DFT results

Calculations on trigonal SnGe (P3m1) ((11-20) in-plane biaxial strain of -0.75%) with DFT-r2SCAN yield a strain energy of 1.276 meV/atom and an average in-plane stress (σ_xx + σ_yy)/2 (tensile > 0) of -0.931 GPa.
With vdW-DF-C09, we obtain for rhombohedral NiIr2Ba (R3m) (remark: doubtful: it includes the strain energy of another functional's geometry) a ΔH_f of -0.04 eV atom⁻¹.
With DFT-r2SCAN, we obtain for orthorhombic HgCaBaF6 (Imm2) a frequency of the lowest Γ-point optical mode (negative values denote imaginary frequencies) of 67.98 1/cm, a one-third of the trace of the high-frequency dielectric tensor of 2.574 and a zero-frequency electronic refractive index (directional average) of 1.604.
With EV93, we obtain for SrCa2Bi2 (P-3m1) a hole conductivity effective mass (directional harmonic mean) of 0.327 m_0.
Calculations on rhombohedral Al2AuNi (R3m) with DFT-PBEsol (remark: without LO-TO splitting) yield a highest-frequency Γ mode without LO–TO splitting of 356 1/cm.
Calculations on CsBeAs (C2/m) with DD-RSH-CAM+SOC yield a calculated electronic band gap of 2.60 eV.
Calculations on tetragonal Pt3Hf2Sc (P4/mmm) with HISS yield a calculated electronic band gap of 0.00 eV.
Calculations on CaMn2Sb2 (P21/m) (on the lattice of CaMn2Bi2) with DFT-r2SCAN yield a magnetic moment of 1.71 μ_B/atom.
With DFT-r2SCAN, we obtain for MoNiSn (P63/mmc) (on the lattice of NbNiSn) a (ρλ)_avg over directions of 17.23 10⁻¹⁶ Ω m², an ab-plane ρ × λ of 19.61 10⁻¹⁶ Ω m² and a ρ × λ parallel to the c axis of 13.87 10⁻¹⁶ Ω m².
With DFT-r2SCAN, we obtain for LiIr (P-6m2) a ρ(300 K) of 10.0 μΩ cm.
With SevenNet-0 (machine-learned potential), we obtain for ScAg4Al (F-43m) (remark: without LO-TO splitting) a highest-frequency Γ mode without LO–TO splitting of 307 1/cm.
With DFT-PBEsol, we obtain for tetragonal In5PdCa (P4/mmm) an atomic volume of 23.1 Å³ per atom.
Calculations on triclinic Ge3C5 (P1) with DFT-r2SCAN yield a frequency of the lowest Γ-point optical mode (negative values denote imaginary frequencies) of 108.2 1/cm.
With DFT-PBEsol, we obtain for tetragonal MoCa2SeO8 (I-4) an optical birefringence (extraordinary minus ordinary) of -0.026.
With HSE06+D3(BJ), we obtain for trigonal TaTi2S5Se (P3m1) (at 6 GPa) a density of states within about 0.2 eV of the Fermi energy of 0.226 states/eV per atom.
With HSE06+D3(BJ), we obtain for InAlS3 (R3m) (+0.75% biaxial strain in the (0001) plane) a calculated minimum direct energy gap of 2.804 eV.
Calculations on rhombohedral Y3N2 (R-3m) with DFT (LDA) yield a calculated electronic band gap of 0.00 eV.
With DFT-PBEsol, we obtain for tetragonal RhCaGe3 (I4mm) a bulk modulus B_0 of 94 GPa.
With GFN1-xTB (tight binding), we obtain for monoclinic SiC (C2/m) (uniaxial [100] strain of -3.6%, laterally clamped) a calculated electronic band gap of 0.68 eV. As measured, unstrained SiC (6H, P63mc) has a band gap of 3.03 eV (300 K).
Calculations on rhombohedral HgMgS2 (R-3m) (at 2 GPa) with DFT-HSE06 yield a calculated minimum direct energy gap of 3.044 eV.
Calculations on TaPd2Cu (I4/mmm) with HISS+SOC yield an atomic volume of 14.4 Å³ per atom.
With DFT-r2SCAN, we obtain for cubic AlAu2Mg (Fm-3m) a ΔH_f of -0.49 eV atom⁻¹.
With GFN1-xTB (tight binding), we obtain for rhombohedral Al2Ga2BAs5 (R3m) (+1.5% (10-10) biaxial strain, out-of-plane dimension fixed) a strain energy of 4.838 meV/atom and an average in-plane stress (σ_xx + σ_yy)/2 (tensile > 0) of 2.381 GPa.
Calculations on monoclinic V2NbN (C2/m) with r²SCAN+SOC yield a density of states within about 0.2 eV of the Fermi energy of 0.544 states/eV per atom and a mean magnitude of the group velocity on the Fermi surface of 3.339 10⁵ m/s.